First-principles data

rVV10 gives a neutral S interstitial in W₃NbS₇Se (Cm, No. 8) (24-atom cell, from the pure elements) (remark: doubtful: the cells may differ in a second way, such as a distortion that only some of them made, so their differences needn't come from the stated change) a formation energy of 2.5 eV.

r²SCAN predicts that a neutral Au-on-Pd antisite in CrPd2Au (P4/mmm) (32-atom cell) has a D(E) averaged from about 0.4 eV below to about 0.4 eV above EF of 0.810 states/eV per atom, a spin polarisation near the Fermi level of 61.64 %, a net spin magnetic moment per cell of 29.77 μB and a maximum site-projected spin moment of 3.659 μB.

GW (G0W0 from r²SCAN) gives a Se-on-Cl substitution (site 2 of 4) in AlGaCl₄ (P2₁/c, No. 14) (1 in 16) a computed largest eigenvalue gap in the neighborhood of the Fermi level of 2.546 eV and a computed E_LUMO − E_HOMO of 2.284 eV.

r²SCAN predicts that CdPt₂Ca₂(0 1 0) surface (Immm, No. 71) (8.7 Å film) has a D(E) averaged from about 0.2 eV below to about 0.2 eV above EF of 0.358 states/eV per atom.

PBEsol+DMFT gives a Sb-on-Co substitution in AlCo₂Ta (Fm-3m, No. 225) (1 in 16) a maximum PM-phase persistent d-shell moment of 0.577 μB and a largest unscreened (instantaneous) d-shell local moment of 1.475 μB.

HSE predicts that ErRbO₂ (R-3m, No. 166) has a computed energy band gap of 0.0 eV.

HSE gives Al substituting for B in AlB2-type ZrB2 (P6/mmm) (1 in 16) a ΔE_sub of 3.4 eV.

r²SCAN+D3(BJ) gives TaZrHfS₆ (P312, No. 149) an atomic volume of 21 Å³/atom.

r²SCAN+rVV10 predicts that Pb substituting for Zn in ZnTe (P6422) (1 in 12) (remark: doubtful) has a ΔE_sub of 0.8 eV.

HSE gives PdRhAs(1 0 0) surface (P4/nmm, No. 129) (7.7 Å film) a D(E) averaged from about 0.2 eV below to about 0.2 eV above EF of 0.333 states/eV per atom.

r²SCAN gives Be6Nb8V (P1) (close pair) a minimum V–V separation of 2.882 Å.

PET-OMat-S (machine-learned potential) predicts that Ga₅N₂PAs₂(11-20) surface (R3m, No. 160) (5.5 Å film) (remark: doubtful: the cell's symmetry or starting geometry may have kept it from a lower structure) has a γ_surf of 0.5 J m-2.

MACE-MPA-0 (machine-learned potential) gives MgCd2S3 (Immm) an atomic volume of 20 Å³/atom.

HISS predicts that a film, in (100) orientation, of CuKO₂ (about 9 Å thick, with Rb for the outermost K) has a computed Eg^dir of 3.697 eV.

TM predicts that Hf substituting for Y in YAG (Y3Al5O12) (Ia-3d) (1 in 12) has a net spin magnetic moment per cell of 1 μB and a maximum site-projected spin moment of 0.447 μB.

r²SCAN predicts that the (010) surface of Ti7Rh (Immm) (11.2 Å film) has an average nearest-neighbor distance of 2.662 Å, a z_max − z_min of the slab's atomic positions of 9.185 Å and a minimum interatomic distance of 2.528 Å.

PET-OMat-S (machine-learned potential) gives SnPb₃Se₄(1 0 0) surface (I4/mmm, No. 139) (6.1 Å film) a γ_surf of 0.1 J m-2.

PET-OMAD-S (machine-learned potential) predicts that GaTi₂Si₃ (Amm2, No. 38) has a compression modulus of 127 GPa.

MACE-MPA-0 (machine-learned potential) predicts that a neutral Zn vacancy in Li2MgZnN2 (R3m) (24-atom cell, from the pure elements) has a formation energy of 2.1 eV.

HSE06+D3(BJ) predicts that a two-dimensional structure of TiTe (P4/nmm, No. 129) (4 layers) has a computed energy band gap of 0.0 eV.

PET-OMat-S (machine-learned potential) gives Ru4NiAl5 (C2/m) an E_form of -0.7 eV atom⁻¹.

r²SCAN predicts that Ba₂As₅P (Cm, No. 8) has an electron band mass of 0.38 m0.

HSE predicts that Ag₃BrI₂ (Imm2, No. 44) has a computed Eg^dir of 2.416 eV and a hole eff. mass (directional harmonic avg.) of 0.568 m0.

GGA-PBEsol gives Zn₅AuNi₆(0 0 1) surface (P2/m, No. 10) (6.2 Å film) (remark: doubtful: the cell's symmetry or starting geometry may have kept it from a lower structure) a γ_surf of 1.8 J m-2.

GGA-PBEsol gives Ga₂Ag₃ (R-3, No. 148) (remark: doubtful) a D(E) averaged from about 0.4 eV below to about 0.4 eV above EF of 0.253 states/eV per atom.

As measured, W (bcc, Im-3m) has a work function of 4.5 eV (single crystal, (311) face, probe-hole field emission microscopy). r²SCAN gives A15 W(3 1 1) surface (5.1 Å film) a work function of 4.3 eV.

MACE-MPA-0+D3(BJ) (machine-learned potential) gives Zn₄CdSe₄Te (Imm2, No. 44) an atomic volume of 25 Å³/atom.

HSE06+D3(BJ) gives a Sb-on-Mo substitution (site 2 of 2) in Mo₂TiS₆ (Cm, No. 8) (1 in 6) a D(E) averaged from about 0.4 eV below to about 0.4 eV above EF of 0.187 states/eV per atom.

GGA-PBEsol predicts that Re substituting for Si in chalcopyrite MgSiP2 (I-42d) (1 in 8) has a net spin magnetic moment per cell of 0.920 μB and a maximum site-projected spin moment of 0.471 μB.

r²SCAN+rVV10 gives pyrite-type FeTe₂(0 0 1) surface (Pa-3, No. 205) (12.4 Å film) a γ_surf of 1.0 J m-2.

PBEsol+DMFT gives a Zn-on-Rh substitution in PtRhFeMg (F-43m, No. 216) (1 in 8) a maximum PM-phase persistent d-shell moment of 2.918 μB and a largest unscreened (instantaneous) d-shell local moment of 3.040 μB.

SOGGA predicts that the (101) surface of Ca3La4 (I4/mmm) (3.7 Å film) (remark: doubtful: it includes the strain energy of another functional's geometry) has a γ_surf of 0.8 J m-2.